Crystal, Symmetry, Method, c44 [GPa], Poisson's ratio (Voigt–Reuss–Hill average), "Speed of sound (longitudinal, polycrystalline) [km/s]", S-wave velocity of the polycrystalline material [km/s], Debye temperature from elastic constants [K]
rhombohedral BaSrSbBr, R3m, SevenNet-0 (machine-learned potential), 8.47, 0.330, 2.850, 1.437, 140.0
tetragonal ZrTiMoCo, P4mm, PET-OMat-S (machine-learned potential), 30.90, 0.374, 5.245, 2.354, 314.0
tetragonal TiNiGe, P4/nmm, MACE-MPA-0 (machine-learned potential), 55.24, 0.339, 5.540, 2.733, 377.6
tetragonal Fe₇Co, I4/mmm, EAM (force field), 120.3, 0.306, 5.900, 3.122, 458.3
trigonal Eu₂O₂Te, P3̄m1, MACE-MPA-0 (machine-learned potential), 31.25, 0.371, 3.425, 1.549, 186.9
Cu2Cr3NbS8, R-3m, SevenNet-0 (machine-learned potential), 29.41, 0.342, 5.641, 2.765, 354.8
Pt2NiAl3, R3m, PET-OMat-S (machine-learned potential), 26.25, 0.425, 4.281, 1.544, 203.8
trigonal HgMgSeTe, P3m1, SevenNet-0 (machine-learned potential), 10.57, 0.370, 3.059, 1.388, 146.4